Calculated properties

HSE06 run on (100) Se5SiY5 surface (C2/m, monoclinic), t_film = 12.1 Å (remark: doubtful) finished: work function = 3.25 eV
HISS run on In2AlN3 (P-3m1), (10-10) surface, 8.2 Å film finished: work function = 5.25 eV
LDA run on (100) AlRh2Ta surface (I4/mmm, tetragonal), t_film = 8.1 Å finished: work function = 4.85 eV
PBEsol run on (001) SbTeTi surface (Immm, orthorhombic), t_film = 12.9 Å finished: work function = 4.68 eV
PBEsol run on (100) AlGeSc surface (P4/nmm, tetragonal), t_film = 7.7 Å finished: work function = 3.88 eV
HSE06 run on (100) GeMn2 surface (I4/mmm, tetragonal), t_film = 8.8 Å finished: work function = 3.99 eV
PBEsol run on (110) AlNY3 surface (Cmcm, orthorhombic), t_film = 13.6 Å finished: work function = 2.78 eV
GAM run on (110) CoFePd4 surface (P4/mmm, tetragonal), t_film = 7.6 Å finished: work function = 4.56 eV
HSE06 run on (110) InMgRh2 surface (Fm-3m, cubic), t_film = 8.9 Å (remark: doubtful) finished: work function = 4.27 eV
r²SCAN+rVV10 run on (100) CoPPd surface (P4/nmm, tetragonal), t_film = 8.9 Å finished: work function = 4.95 eV
r2SCAN run on (110) Al5Ni4Ta surface (P4/mmm, tetragonal), t_film = 8.0 Å finished: work function = 4.64 eV
r2SCAN run on (001) In2IrO6 surface (P4_2/mnm, tetragonal), t_film = 4.9 Å finished: work function = 4.62 eV
PBEsol run on Nb2PtS8Sn, neutral platinum-on-niobium antisite (Pt_Nb) (site 2 of 2) in a sheet, supercell of 36 atoms finished: work function = 5.75 eV
HSE06 run on (100) BaFeP2Rh surface (I-4m2, tetragonal), t_film = 7.7 Å finished: work function = 3.77 eV
HSE06 run on Au4CuGa, slab cut parallel to the (010) plane, thickness ≈ 11 Å, indexed as {001} in the underlying tetragonal cell, Pd substituted for the outermost Au (remark: doubtful) finished: work function = 4.84 eV
r²SCAN+SOC run on (100) IrMo3Pt2 surface (P2/m, monoclinic), t_film = 9.7 Å finished: work function = 5.11 eV
PBEsol run on (010) Na2PtS2 surface (Immm, orthorhombic), t_film = 9.9 Å (remark: doubtful) finished: work function = 4.67 eV
r²SCAN+SOC run on (001) Al2Pt8Rh surface (C2/m, monoclinic), t_film = 11.8 Å finished: work function = 4.81 eV
r2SCAN run on Cu4Al (I4/m), (101) surface, 9.2 Å film finished: work function = 4.41 eV
r²SCAN+SOC run on Ir2PdGa3 (P4/mmm), (101) surface, 5.6 Å film finished: work function = 4.36 eV
LDA run on Mg5Ga2 (C2/c), (001) surface, 4.5 Å film finished: work function = 3.32 eV
HISS run on (10-10) CuK5Sb2 surface (R-3m, rhombohedral), t_film = 6.8 Å (remark: doubtful) finished: work function = 2.47 eV
PBEsol run on CeSb (Fm-3m), (001) surface, 6.3 Å film finished: work function = 3.67 eV
PBEsol run on (001) CrNi2 surface (I4/mmm, tetragonal), t_film = 5.3 Å finished: work function = 4.50 eV
r2SCAN run on (110) Mn4Nb5W surface (P4/mmm, tetragonal), t_film = 4.3 Å finished: work function = 4.33 eV
PBEsol run on Ba4InO, slab cut parallel to the (001) plane, approximately 9 Å thick, indexed in the unit cell of the ordered structure finished: work function = 2.10 eV
HSE06 run on (100) PdSr2 surface (I4/mcm, tetragonal), t_film = 3.7 Å finished: work function = 2.45 eV
r2SCAN run on (010) RuV2 surface (Cmcm, orthorhombic), t_film = 12.6 Å finished: work function = 4.62 eV
PBEsol run on Hf2S4Te2V, neutral vanadium-on-tellurium antisite in a sheet, supercell of 27 atoms (remark: doubtful) finished: work function = 4.83 eV
SOGGA run on (101) RuSb2Y surface (P4/nmm, tetragonal), t_film = 11.8 Å finished: work function = 4.32 eV
r2SCAN run on CsF2, (001) film, about 11 Å thick finished: work function = 7.19 eV
PBEsol run on (101) Pt3VZn2 surface (P4/mmm, tetragonal), t_film = 10.7 Å finished: work function = 4.87 eV